Calculated properties

- Si, Os interstitial, 0 charge state, spin-1, nearly tetrahedral (Td): PBEsol on HSE06 geometries summed spin population Σρ(Os) 0.51 electrons, summed spin population Σρ(Si) 1.49 electrons
- 1,5-cyclooctadiene (cod) adlayer on Ir(111), 1.03 nm² cell, cod: 1,5-cyclooctadiene: rev-vdW-DF2 (remark: not checked against measurements) mean energy of adsorption per adsorbed species at 1.0 nm⁻² (more negative = stronger binding, zero = unbound) -2.07 eV, mean energy of adsorption per adsorbed species at 1.9 nm⁻² (more negative = stronger binding, zero = unbound) -1.86 eV, mean energy of adsorption per adsorbed species at 2.9 nm⁻² (more negative = stronger binding, zero = unbound) -1.80 eV, mean energy of adsorption per adsorbed species at 3.9 nm⁻² (more negative = stronger binding, zero = unbound) -1.45 eV
- reaction Ir(Cp)* + H* → Ir* + CpH* on Si-terminated IrSi(011) (axes b < a < c): r²SCAN+rVV10//rev-vdW-DF2 (remark: this method puts whole depositions too far uphill) energy change of the surface reaction, each species adsorbed on its own 1.26 eV
- low quartz (SiO2), C incorporated on the O sublattice next to a H interstitial, net spin moment: 1 μB for charge 0, 0 μB for charge -1: DD-r²SCAN configuration-coordinate difference ΔQ between the q = 0 and q = -1 equilibrium geometries 1.65 amu^½ Å, maximum displacement of any atom between the q = 0 and q = -1 geometries 0.14 Å
- hexagonal BN, N vacancy, at the measured lattice, charge +1, atom: B with 2 N at 1.41 to 1.42 Å, 1.5 Å from the defect: r²SCAN ΔSCF (remark: such values missed their lab check, which had only other elements) EB(B 1s) − EB(B 1s, perfect crystal) 1.52 eV, B 1s BE shift due to initial-state effects, relative to the perfect lattice 2.45 eV, final-state term of the B 1s CLS (referenced to the defect-free bulk) -0.93 eV
- Ru/W(2 ML)/Mo(110) (single adatom, pseudomorphic film): DFT-PBEsol (remark: not checked against measurements; the added element's arrangement is assumed) surface migration energy by the hopping mechanism, easiest direction 0.884 eV
- Bi4 cluster adsorbed on graphene, minimum-energy configuration found, non-reacted with the surface: r²SCAN+rVV10 (remark: this method missed its lab check) cluster binding energy per atom vs. separated adatoms on the surface (positive = bound) 1.91 eV, energy cost of splitting off one atom as an isolated adatom 3.29 eV, Eb/n relative to isolated gas-phase atoms (positive = bound) 2.09 eV, energy cost of dividing into two surface-bound clusters with 2 and 2 atoms 3.18 eV
- monoclinic ZrO2, Al incorporated on the Zr sublattice next to C incorporated on the O sublattice, charge +3, at a 3-fold site of O, C1 symmetry, local vibrational mode: the highest of 3, mainly a stretch of O-C: DFT-r2SCAN (remark: its lab check passed, but had no case like this) vibrational frequency in the harmonic approximation 1474 cm-1, harmonic LVM frequency (defect carbon as ¹³C instead of ¹²C) 1439 cm-1, harmonic frequency ω with an O atom 1.27 Å away from the defect's C labeled as ¹⁸O instead of ¹⁶O 1444 cm-1
- gas-phase dissociation SiEtCl3 → SiEtCl2 + Cl: PBE0-D3(BJ)//ωB97X-D3(BJ) (remark: not checked against measurements) BDE at 0 K 4.69 eV
- ZrO2 (polar orthorhombic, Pca2_1) co-doped with Y on 3.12% and Sc on 3.12% of cation sites, with charge-compensating vacancies on 1.56% of the O sublattice, unstressed, a single quasi-random Zr30YScO63 supercell, uniform P reversal in which polar and spacer layers trade places: DFT-r2SCAN (remark: not checked against measurements) barrier height for polarization switching 35.2 meV per formula unit, E_reversed − E_initial (dopants fixed in place) 17.0 meV per formula unit, Ps along c (ΔP/2) 46.6 μC/cm2
- amorphous oxide with a metal composition of In:Ga:Zn = 1:1:4, O atom (neighbours Zn at 1.87 Å (which has 4 O), Zn at 1.89 Å (4 O), Zn at 1.89 Å (5 O); 1.98 Å from the defect) at an O vacancy (charge +2; the missing O was bonded to 1 Ga and 3 Zn; nearest metals Zn at 1.8 Å, Zn at 2.3 Å, Zn at 2.3 Å, Ga at 2.3 Å and Ga at 3.2 Å): LAK ΔSCF on r²SCAN geometries (remark: not checked against measurements; a learned potential made the glass; includes a lasting rearrangement of the glass; without the cell's charged background, about 0.2 eV higher per unit of positive charge) core-electron binding energy shift ΔCEBE of O 1s from the O mean in the defect-free film -0.69 eV
- HfZrO4 (Pc), vacancy of Hf, polar orthorhombic phase, Hf and Zr in alternate (001) planes, charge -1, spin 1/2, about C1 symmetry, nucleus: Zr with 7 O at 2.07 to 2.42 Å, 3.26 Å from the atom with the most spin: DFT-HSE06 (remark: the state is in doubt; the isotropic part is numerically unsure by about 3 MHz; the isotropic part lacks core polarization) smallest-magnitude principal value of the ⁹¹Zr hyperfine tensor 3.18 MHz, ⁹¹Zr principal hyperfine coupling constant of intermediate magnitude 3.31 MHz, zirconium-91 principal hyperfine coupling (largest in magnitude) 3.52 MHz
- Pd3Be (Cmcm), structure optimized with r2SCAN, axes chosen so that b > c > a: HSE06 + Boltzmann transport with a constant mean free path (remark: not checked against measurements) Δρ⊥/ρ0 (orbital, averaged over three axes, Bλ = 100 T·nm) 1.5 %, Δρ⊥/ρ0 (orbital, averaged over three axes, Bλ = 1000 T·nm) 34 %, longitudinal orbital magnetoresistance Δρ/ρ at Bℓ = 100 T nm, averaged over three axes 0.86 %, longitudinal orbital magnetoresistance Δρ/ρ at Bℓ = 1000 T nm, averaged over three axes 16 %
- β-Si3N4(10-10) slab, initially clean, following replacement of nitrogen by chlorine (2.3 N nm⁻², 3 Cl for each), reaction N(surface) + 3 HCl(g) → 3 Cl(surface) + NH3(g), simulation cell with a 1.32 nm² cross-section parallel to the surface: r²SCAN+rVV10 (remark: not checked against measurements; a rebuilt layer, which a real surface needn't reach) mean energy change of the reaction on going from zero to this coverage -5.01 eV, mean differential reaction energy over the coverage step from 1.5 per nm² to this coverage -3.43 eV
- gaseous GeMeI3, name: triiodo(methyl)germane: r²SCAN-D4//ωB97X-D3(BJ) (remark: not checked against measurements) IE_v 8.77 eV, adiabatic ionization energy (rearranged cation) 8.78 eV, EA_ad 2.17 eV
- clean (100) surface of TiN, TiCl4 adsorbed, cell footprint 1.16 nm²: r²SCAN+rVV10 (remark: not checked against measurements) adsorption energy for molecular (undissociated) adsorption, negative if favorable -4.39 eV
- wet-chemical oxidation by aqueous HO2⁻ of the Si-H bond in SiHF2-H, 3 additional explicit water molecules, 1 M etchant, stepwise oxidation: DLPNO-CCSD(T)/CBS//B3LYP-D4 plus ωB97M-V/SMD solvation (remark: this method missed its lab check; no saddle was found, so a constrained structure stands in for it) ΔG at 25 °C from the separated reactants to the first transition state (Si–O bond formation with hydrogen transfer) 20.8 kJ mol⁻¹
- antipolar Pbca HfO2 (100) slab in vacuum (6 cation layers), indexing cell: 10.0 × 5.2 × 5.0 Å, supercell: 1×2, surfaces: bare: r²SCAN+rVV10 (remark: this method missed its lab check) deviation of the cation interplanar spacing d_1,2 from its bulk value (planes indexed from the surface, averaged over the two film surfaces) 1.1 %, deviation of the cation interplanar spacing d_2,3 from its bulk value (planes indexed from the surface, averaged over the two film surfaces) 0.7 %, deviation of the cation interplanar spacing d_3,4 from its bulk value (planes indexed from the surface, averaged over the two film surfaces) -0.1 %
- 4H-SiC (P6_3mc), B incorporated on the C sublattice next to a H interstitial, 4H polytype, charge 0, Cs symmetry, local vibrational mode: the highest of 2, mainly a stretch of B-H: DFT-r2SCAN harmonic frequency shift on replacing the defect's hydrogen with deuterium -680.3 cm-1, harmonic H/D frequency ratio with the defect's H replaced by D 1.358, Δω_harm (¹¹B→¹⁰B at defect B) 10.1 cm-1
- [RuF2(H2O)4]⁺ dissolved in water, spin-1/2 octahedral complex: B3LYP-D4/C-PCM with no outer waters O–H distance for the bond involving the most positive hydrogen atom 0.973 Å, ZPVE 278.3 kJ mol⁻¹, ligancy of Ru 6
- gas-phase dissociation Si(NMe2)2(OH) → Si(NMe2)(OH) + NMe2: r²SCAN-D4//ωB97X-D3(BJ) (remark: not checked against measurements) BDE at 0 K 1.90 eV
- bare Al(111), band of the symmetric Hf-Cl stretch of Cl bonded to Hf (one mode per cell) at the reacting site after the step HfCl4 → HfCl3* + Cl*, 1.1 nm² cell: DFT-PBEsol (remark: the product may have lower forms) mean length of the bonds involved in the stretch 2.330 Å
- the aqueous cleavage of the Si-O bond of SiH3-OH by HF, 3 further explicit waters, etchant at 1 mol/L, associative path: PBE0-D3(BJ)/SMD//B3LYP-D4 (remark: this method missed its lab check) ΔG‡ at 25 °C (maximum rise in G from the reactants or any prior minimum) 50.1 kJ mol⁻¹, lg(k/s⁻¹) per bond from Eyring theory at 25 °C and c(etchant) = 1 mol/L 4.0
- aqueous ligand substitution [SnCl(OH)3(H2O)2] + H⁺ + Cl⁻ → [SnCl2(OH)2(H2O)2] + H2O: ωB97M-V/SMD//B3LYP-D4 with 12 explicit outer waters plus a DLPNO-CCSD(T) correction found without them (remark: not checked against measurements, and ωB97M-V/SMD's mean absolute error on binding constants is 1.8 log units) log K value for the reaction at 25 °C 1.8
- neutral loss of NH2 on electron ionization of gaseous B(NH2)3 (products: B(NH2)2⁺ + NH2 + 2 e⁻): CCSD(T)//ωB97X-D3(BJ) (remark: not checked against measurements) 0 K thermochemical threshold energy 11.16 eV
- LaNi5P3 (Cmcm), r2SCAN structure, axes a < c < b: DFT-PBEsol specific Sharvin conductance, (111) plane 0.460 ×10¹⁵ S/m²
- ClF3 adsorbed on Ge(100)-(2×1), with one H on each dimer atom, coverage 0.78 per nm², reacted: split into FCl (on H) and 2 × F (on Ge), 2 Cl-F bonds opened: r²SCAN+rVV10 (remark: not checked against measurements; other products may be lower) energy change on reactive adsorption of the gas-phase molecule (negative if exothermic) -5.25 eV
- hexagonal CdS, Mg interstitial, chemical potentials referenced to the elemental phases: rev-vdW-DF2 with HSE06 band edges (remark: a lower state may be missing; not checked against measurements) formation energy with the Fermi level at midgap -0.95 eV, most stable charge state with the Fermi level at midgap 2 e
- splitting of a free Nb(SiH3)F4 molecule into neutral Nb(SiH3)F3 and F fragments: ωB97M-V//ωB97X-D3(BJ) (remark: not checked against measurements) BDE at 0 K 5.18 eV
- C vacancy near the interface of SiO2 on 4H-SiC(11-20), 0.8 Å into the 4H-SiC from interface 2, at a site bonded to 1 O + 3 Si, Fermi level at the VBM of 4H-SiC, against graphite: DFT-r2SCAN (remark: one site in one model; not converged with the cell's size; an unsure charge correction; not checked against measurements) formation energy, charge state -4 9.53 eV
- Cu (Fm-3m), Au_Cu at the ISF on the (111) plane: PBEsol on r²SCAN geometries (remark: not checked against measurements) segregation energy at the site closest to the fault plane (negative = bound) -0.013 eV
- low-density a-InGaZnO4 (ρ = 4.75 g/cm³), O atom (bonded to 2 In and 1 Ga; to 2 In, 1 Ga and 1 Zn without the defect; 3.18 Å from the defect) at an O vacancy holding one H (charge +1; as H on metal; the missing O was bonded to 1 In and 3 Zn; nearest metals Zn at 1.9 Å, In at 1.9 Å, Zn at 2.0 Å, Zn at 3.1 Å and Zn at 3.2 Å): LAK on r²SCAN geometries (remark: such values missed their lab check; a learned potential made the glass) ¹⁷O QCC (C_Q) 4.27 MHz